Simulation summary

According to r2SCAN+rVV10//rev-vdW-DF2, the (210) face of cubic Mo3Si in Pm-3n (outer planes as cut: Mo/Si/Mo/Mo4Si at depths of 0.0/0.5/1.1/1.6 Å) (remark: not checked against measurements) has a surface energy γ (at mid-range chemical potentials) of 3.2 J m-2.
According to r2SCAN on r2SCAN+rVV10 geometries, an unsupported 6-cation-layer ZrO2 (010) slab cleaved from the antipolar Pbca phase (indexed on a 10.1 × 5.3 × 5.1 Å cell, with 5 H2O taken up on each face per 51 Å² cell) (remark: the same calculation in r2SCAN+rVV10 missed its lab check) has a surface energy γ (mean of both faces, relative to the crystal and free H2O at 0 K) of -0.3 J m-2 and a ΔE per adsorbed H2O with respect to the clean film (negative when adsorption is favored) of -1.278 eV.
At the r2SCAN+rVV10 level, a free-standing (-111) slab of monoclinic (P21/c) HfO2 with 5 cation layers (at -1.5% biaxial strain, bare) (remark: not checked against measurements) shows a surface energy γ (mean of both faces, relative to the equally strained crystal) of 1.5 J m-2, an energy difference ΔE relative to the undeformed monoclinic (P21/c) bulk crystal of 406.5 meV per cation, an energy of the bulk counterpart under the same strain above the strain-free bulk P21/c phase of 22.9 meV per cation and an absolute difference in E_vac between the top and bottom surfaces of 0.00 eV.
At the PBEsol on r2SCAN+rVV10 geometries level, a free-standing (011) film of 7 cation layers cut from non-polar orthorhombic (Pbcn) Hf0.5Zr0.5O2 (indexed on a 4.9 × 5.7 × 5.2 Å cell, Hf and Zr in alternate planes, bare) (remark: not checked against measurements) shows a surface energy γ (mean of both faces) of 1.6 J m-2, a relative energy ΔE referenced to monoclinic P21/c bulk of 682.3 meV per cation, a parent-crystal ΔE vs. bulk monoclinic (P21/c) of 146.2 meV per cation and an absolute difference in E_vac between the top and bottom surfaces of 0.24 eV.
According to LDA on r2SCAN+rVV10 geometries, an unsupported ultrathin film of rutile-phase TiO2 (P42/mnm) consisting of 6 cation planes parallel to (100) (2×2 cell, with 3 × (O replaced by NH) on each face per 54 Å² cell) (remark: not checked against measurements) has a surface energy γ (mean of both faces, relative to the crystal and free NH3 and H2O at 0 K) of 2.0 J m-2 and a reaction energy relative to the bare film per O replaced by NH, with NH3 consumed and H2O released (negative if favorable) of 0.991 eV.